In2AlPAs2 (space group Imm2) was studied in PET-OMat-S (machine-learned potential) (remark: without LO-TO splitting), where its top optical phonon equals 365 cm-1.
Within SevenNet-l3i5 (machine-learned potential), orthorhombic CdPb₄SeTe₄ (space group Imm2, #44) (remark: without LO-TO splitting) is found to have a top optical phonon of 148 cm-1.
Within SevenNet-l3i5 (machine-learned potential), cubic TaNi₅ (space group F4̄3m, #216) (remark: without LO-TO splitting) is found to have a top optical phonon of 383 cm-1.
tetragonal Sc₂CoIn₈ (space group P4/mmm, #123) was studied in SG4 (remark: without LO-TO splitting), where its top optical phonon equals 217 cm-1.